{"formula": "Tl₂S₃ (thallium(III) sulfide)", "sg": "Cmc2₁", "xc": "r2SCAN+rVV10", "volume [Å³/atom]": 26.0}
{"formula": "LuY2H4", "sg": "R-3m", "xc": "r2SCAN", "volume [Å³/atom]": 14.5}